| crystal | system | theory | remark | 298 K enthalpy referenced to the isolated reactants [kJ/mol] |
|---|---|---|---|---|
| complex formed between CoCl$_2$ and SiCl$_3$ prior to the gas-phase abstraction yielding CoCl and SiCl$_4$ | triplet electronic state | PBE0-D3(BJ)//ωB97X-D3(BJ) | not checked against measurements | -112.5 |